Calculated properties

Tl<sub>3</sub>Ga<sub>3</sub>SeS<sub>2</sub>Te<sub>3</sub> (space group P1), at 1 GPa by revPBE0 -> calculated band gap E<sub>g</sub> 1.41 eV
SiSb2Te4 (space group R-3m) by rev-vdW-DF2 -> ΔH<sub>f</sub> -0.04 eV per atom
Y4AsTe3 (space group Cmmm) by DFT-HSE06 -> DOS within ~0.2 eV of E<sub>F</sub> 0.342 states/eV per atom
Ag2Ga2S3Te (space group C2) by EV93 -> direction-averaged hole mass m<sub>h</sub> (harmonic mean) 0.440 m0